DFT results

compound  symmetry  functional  remark  magnetic moment [μB per atom]
IrDy6Se5  C2/m, #12  DFT-r2SCAN  4f moments left out  0.00
MgGa2GeN4  Pmn21  DFT-r2SCAN  -  0.00